First-principles data

the reaction Rh(CH3C(O)CHC(CH2)O)(acac)2* → Rh(acac)2* + CH3C(O)CHC(CH2)O* on Rh(111), acac: acetylacetonate | r2SCAN+rVV10//rev-vdW-DF2 (remark: the same calculation in rev-vdW-DF2 missed its lab check; the slab's lower magnetic state isn't used) | forward barrier Ea,fwd, referenced to the adsorbed reactant: 1.09 eV
isolated neutral As–Mo atom pair, lowest electronic state found, interaction energy divided by the bare nuclear Coulomb repulsion | scalar-relativistic r2SCAN (remark: not checked against measurements) | screening function χ at an internuclear separation of 2.2 Å: -0.000281
In2O3 in the amorphous state, O atom (bonded to 4 In; 3.28 Å from the defect) at an O vacancy holding one H (charge +1; as H on metal; the missing O was bonded to 4 In; nearest metals In at 1.8 Å, In at 2.6 Å, In at 2.6 Å, In at 3.6 Å and In at 3.6 Å) | LAK on r2SCAN geometries (remark: such values missed their lab check; a learned potential made the glass; includes a lasting rearrangement of the glass) | ¹⁷O quadrupolar coupling constant C_Q: -1.64 MHz
(101) surface of α-cristobalite SiO2 with a single-silanol density of 4.9 nm⁻², O atom (in CH3Cl2HfO; bonded to C and Hf; accepting an H bond from O) of the adsorbed product of the step O-HfCl3* + MeOH → O-HfCl2(OMe)* + HCl (earlier: HfCl4 binds at O-H and loses Cl as HCl), coverage = 0.61/nm2 | r2SCAN+rVV10 (remark: the product may have lower forms) | O–C bond length: 1.42 angstrom | O–Hf bond length: 1.93 angstrom | accepted H-bond length (H···acceptor, O donor): 1.79 angstrom | z − z(top heavy atom of the adsorbate-free surface): 1.2 angstrom
amorphous HfO2 surface with an OH density of 6.7 nm⁻², reaction O-H* + SiMe3Cl → O-SiMe3* + HCl (SiMe3Cl = chlorotrimethylsilane), 1.19 nm² supercell, gas pressure 10 Pa | transition-state theory on HSE06-D3(BJ)//r2SCAN+rVV10 (remark: r2SCAN+rVV10 missed its lab check on sticking probabilities; a lower path may exist; one patch of a glass that a learned potential made) | Arrhenius activation energy of the reaction from the adsorbed state at 250 °C: 0.98 eV | log10 k_fwd (k_fwd in s⁻¹, adsorbed reactant) at 250 °C: 2.6 | log10 of the probability of reaction per gas-surface collision at 250 °C: -4.8
adsorbate-free Mo(110), reacted WCl5 (split into ClW (on Mo) and 4 × Cl (on Mo)), coverage = 0.89/nm2 | r2SCAN on r2SCAN+rVV10 geometries (remark: other products may be lower) | work function with the adsorbate present: 4.97 eV
gas-phase reaction Hf(CH3)2Cp2 → Hf(CH3)Cp2 + CH3 | a collision-limit estimate on ωB97M(2)//PBE0-D3(BJ) with Lindemann falloff (remark: not checked against measurements) | log10 of the upper limit to the rate constant in s⁻¹ at 300 °C in 100 Pa of N2: -7.6
indium phosphide (InP) (space group F-43m, No. 216), Ga_In at the (110) APB, translated along the interface relative to the ideal geometry, total charge 0 | r2SCAN | net atomic charge of Ga from Bader analysis, site nearest the fault plane: 0.62 e | nearest-neighbour distance of Ga at the site closest to the fault plane: 2.393 angstrom | net atomic charge of Ga from Bader analysis, far from the fault: 0.93 e | shortest interatomic distance to Ga at a site far from the fault: 2.404 angstrom | relaxation volume far from the fault: -11.9 Å^3
wurtzite Ga0.75Sc0.25N alloyed with Y at 12.5% of the cation sites, no applied stress, one quasirandom Ga30Sc12Y6N48 supercell, single-domain homogeneous reversal by way of the h-BN-type structure | HSE06 on r2SCAN+rVV10 geometries | computed band-gap energy (at the transition state): 2.53 eV
electron-impact fragmentation of InFCl2 gas into the cation InCl2⁺ and the atomic anion F⁻ | r2SCAN-D4//ωB97X-D3(BJ) (remark: not checked against measurements) | thermochemical threshold Eth(0 K): 9.36 eV
alpha-GaN, ruthenium on the gallium site, defects of charge +1 at 1×10²⁰ cm⁻³, no scattering by free electrons or holes, mean over crystal directions | r2SCAN + T-matrix and Boltzmann transport (remark: this method missed its lab check on dopants that give free carriers; the defect's scattering is probably a little low) | lattice thermal conductivity κL at 300 K including only the force-constant perturbation of the defect: 170 W/m-K
hydroxylated (0001) surface of α-Al2O3 with a bridging OH density of 15.3 nm⁻², surface O atom (bonded to H and 2 Al, and to Ti of the adsorbate; donating 2 H bonds to O; level with the adsorbate-free surface's top heavy atom; one of 3 alike) beside intact adsorbed TiI4, coverage = 0.73/nm2 | PBEsol ΔSCF on r2SCAN+rVV10 geometries (remark: its lab check passed, but had no case like this) | oxygen 1s ionisation energy referred to the adsorbate-free surface's vacuum level after calibration against a single measured line: 535.93 eV | O 1s CLS relative to the substrate component: 1.59 eV
NH2- and NH-covered beta-phase Si3N4(0001) (6.0 and 6.0 per nm², respectively), Ti atom (in C6H23HfN6Ti; bonded to 5 N) of the adsorbed product of the step Hf-N-H* + Ti(NMe2)4 → Hf-N-Ti(NMe2)3* + HNMe2 (earlier: HfCl4 binds at N-H and loses Cl as HCl, then NH3 replaces the grafted group's Cl with NH2, releasing HCl (three times)), coverage = 0.67/nm2 | r2SCAN+rVV10 (remark: the product may have lower forms) | shortest Ti–N bond length: 1.94 angstrom | maximum Ti–N bond length: 2.38 angstrom | z − z(top heavy atom of the adsorbate-free surface): 3.1 angstrom
pseudomorphic Nb overlayer on Mg(0001), 3-layer film | r2SCAN+rVV10 | E_vac − EF: 4.15 eV | d_min between first-ML atoms and substrate Mg: 3.05 angstrom | absolute value of the Hirshfeld-projected spin moment per atom, top layer: 0.70 μB | εd − EF (top layer): 0.87 eV
Cd3In (space group Pm-3m), r2SCAN structure | r2SCAN + Boltzmann transport with a constant relaxation time (remark: this method missed its lab check on Hall coefficients for a constant mean free path; the lattice has imaginary phonons at 295 K in one or more functionals) | ordinary Hall coefficient for ωcτ ≪ 1 at 295 K (RH < 0 for electrons): -0.643 ×10⁻¹⁰ m³/C
dimer-reconstructed Si(100)-(2×1) surface with each dimer atom capped by one Cl, etch step H(g) → H (on its neighbour Si), with the surface's Si-Si parted (the first reaction of H• near the Si-Si back bond of (*Si)2(*SiCl)SiCl), surface unit cell of 1.18 nm² | r2SCAN+rVV10 | change in zero-point energy on adsorption, before reaction: 0.03 eV | zero-point correction to ΔEr, infinitely separated reactants to product: 0.18 eV
gaseous SiCl2, name: silicon dichloride | ωB97X-D3(BJ) | harmonic frequency 1 of 3 (lowest to highest): 206 1/cm | harmonic frequency 2 of 3 (lowest to highest): 527 1/cm | harmonic frequency 3 of 3 (lowest to highest): 535 1/cm
amorphous In-Zn mixed oxide with a molar In-to-Zn ratio of 1:3, In atom (with a share of the trapped electrons; neighbours O at 2.20, 2.25, 2.26, 2.27 and 2.38 Å; nearest metal Zn at 2.72 Å; 2.13 Å from the defect) at an O vacancy holding one H (charge -1; as H on metal; the missing O was bonded to 1 In and 3 Zn; nearest metals Zn at 1.5 Å, Zn at 2.0 Å, Zn at 2.1 Å, In at 2.1 Å and In at 3.5 Å) | r2SCAN (remark: not checked against measurements; a learned potential made the glass; it may ionize in a larger cell; metals trap two of the electrons, and in HSE06 such forms are almost never as stable as charge +1; without the cell's charged background, about 0.2 eV higher per unit of positive charge; with the core hole its sign may differ) | initial-state In 1s core-level binding energy shift relative to the In average in the defect-free film: 0.16 eV | In 1s binding energy shift without final-state effects, relative to the same atom in the absence of the defect: 0.08 eV
(001) silicon with a Si4O5N2 overlayer, Si dangling bond (backed by three Si, a centre of the Pb family) near the interface, 0.9 Å into the Si from interface 1, total charge 0, reaction: Si• + HF → Si-F + H | RPBE (remark: one path at one site in one model; the released atom ends up bonded, not free; not checked against measurements) | initial-state energy on the reaction path, measured from the bare neutral dangling bond and isolated HF: 1.06 eV | FS energy referenced to the separated reactants, neutral dangling bond and gas-phase HF: 0.39 eV | reaction energy from isolated reactants to isolated products: 1.11 eV
intermetallic PtPb (space group P63/mmc, No. 194), monocrystalline with (0001) top facet, current flow in the plane of that facet and normal to [11-20], zero surface specularity | r2SCAN + a Boltzmann size-effect model (remark: not checked against measurements; its bulk resistivity comes from a calculation that missed its lab check) | thin-film resistivity at 295 K and 5 nm thickness: 22.5 μΩ cm | thin-film resistivity at 295 K and 10 nm thickness: 17.9 μΩ cm | thin-film resistivity at 295 K and 20 nm thickness: 15.7 μΩ cm
intermediate in the aqueous cleavage of the Si-P bond of SiH2(OH)-PH2 (a cluster model of phosphorus-doped silicon) by HF, 3 further explicit waters, etchant at 1 mol/L, associative path; at this point: adduct | B3LYP-D4/C-PCM | silicon–phosphorus separation along the bond to the leaving group: 2.288 angstrom | new-bond length d(Si–F): 1.802 angstrom | angle θ between the newly formed bond and the bond to the leaving group (LG): 88 °
Si-site-doped SiGe (F-43m) with 3.7×10²⁰ Al atoms per cm³ (1.56% of that sublattice), ordered alloy supercell, periodic charge-neutral doping, pristine r2SCAN lattice constants, SOC not included | r2SCAN (remark: not checked against measurements) | VBM shift upon doping, with host-core alignment: 0.061 eV | unfolded spectral weight of the valence band maximum: 96 % | Al share of the VB edge: 1.3 % | conduction-band shift ΔEc relative to the undoped crystal, aligned at the host cores: 0.026 eV | CBM spectral weight: 99 % | fraction of the conduction band edge state on aluminum: 0.3 %
V_O defect in amorphous In-Ga oxide, In/Ga = 1/1, 180-atom model no. 7 | HSE06 + transition-state theory with r2SCAN prefactors (remark: a learned potential made the glass; not checked against measurements; corrected for the glass's own relaxation) | activation energy of the defect diffusion coefficient, charge +2, 100–400 °C: 1.23 eV | log10 of the frequency factor D0 for diffusion in cm²/s, charge +2, 100–400 °C: -3.0
isolated Nb adatom on the clean, Ti-terminated TiN(111) surface | rev-vdW-DF2 (remark: the program warned about an electronic state) | minimum adatom–Ti distance in the ground-state adsorption geometry: 2.62 angstrom | elevation above the unadsorbed surface's outermost atom at the energetically lowest site: 2.01 angstrom | Bader charge at the lowest-energy site: -0.52 e | magnitude of the Hirshfeld atomic spin population N↑ − N↓ of the adatom at the minimum-energy site: 1.75 μB
gaseous InCl3(PMe3) | PBE0-D3(BJ) | molecular dipole: 8.65 D | HOMO level: -8.02 eV | computed HOMO-LUMO energy gap: 6.74 eV | zero point energy: 308.7 kJ mol⁻¹ | absolute entropy at 298 K (standard state): 504 J/(mol K) | harmonic frequency of the mode with the highest IR intensity: 356 1/cm
gas-phase ion-pair formation e⁻ + ZnEt(NCO) → ZnEt⁺ + NCO⁻ + e⁻ | CCSD(T)//ωB97X-D3(BJ) (remark: not checked against measurements) | thermochemical threshold Eth(0 K): 8.10 eV
cubic BP, molybdenum on the boron site | r2SCAN with HSE06 band edges | highest stable charge state: 1 e | lowest thermodynamically stable charge state: -1 e
gas-phase reaction Sc(OEt)3 → ScH(OEt)2 + MeCHO | transition-state theory on r2SCAN-D4//PBE0-D3(BJ) (remark: not checked against measurements; the saddle lies below the separated products) | log10 of the HPL rate constant k∞ in s⁻¹ at 200 °C: -9.5 | log10 of the HPL rate constant k∞ in s⁻¹ at 300 °C: -4.6 | log10 of the HPL rate constant k∞ in s⁻¹ at 400 °C: -1.2
m-ZrO2, defect pair of fluorine on the oxygen site and a hydrogen interstitial defect, ground-state configuration in each charge state | r2SCAN (remark: not checked against measurements) | lowest principal value of the force dipole tensor at defect charge q = 0 (positive when it dilates the crystal): -2.1 eV | P2 (q = 0), elastic dipole tensor eigenvalue with P1 ≤ P2 ≤ P3 (positive for expansion): 1.5 eV | elastic dipole tensor, max. principal value (q = 0, > 0 for expansion): 5.6 eV
isolated Ru adatom on the clean, W-terminated WC(0001) surface, without surface reaction | RPBE (remark: the same calculation in r2SCAN+rVV10 missed its lab check) | adatom binding energy Eb, free-atom reference (positive = bound): 5.54 eV
anatase TiO2 with 1 Ga for Ti and 1 Cl for O in 16 formula units, lowest arrangement found, stress-free, space group P1, the ideal anatase cell's axes a ≤ b, single domain at 0 K and fixed strain | PBEsol (remark: the same calculation in r2SCAN+rVV10 missed its lab check; the cell is polar, so this may be a frozen ferroelectric's response) | effective dielectric constant along the b axis over a ±1 MV/cm field range: 62.0 | P_ind along b (E = 1 MV/cm, stiffer sense): 5.33 μC cm⁻² | Wst (1 MV/cm, E ∥ b, stiffer sense): 2.64 J/cm³ | field-induced polarization at 1 MV/cm along b in the softer sense: 5.48 μC cm⁻² | energy stored per unit volume in a 1 MV/cm field along the softer of the ±b directions: 2.74 J/cm³
amorphous In-Ga-Zn-O (In:Ga:Zn = 1:2:1), O vacancy (charge +1; the missing O was bonded to 1 In, 1 Ga and 1 Zn; nearest metals Ga at 2.0 Å, Zn at 2.0 Å, In at 2.9 Å, Ga at 3.1 Å and Ga at 3.2 Å) | LAK on r2SCAN geometries (remark: not checked against measurements; a learned potential made the glass; this form is never the stable one in HSE06) | RMS field spread σB of the whole In, Ga and H EPR hyperfine pattern about its center of gravity: 73.0 mT | root-mean-square width of the entire electron spin resonance spectrum arising from indium, gallium and hydrogen hyperfine interactions (neglecting the nucleus that broadens it most): 9.5 mT | participation ratio P of the spin distribution (~170-atom cell, whole cell = 1): 0.038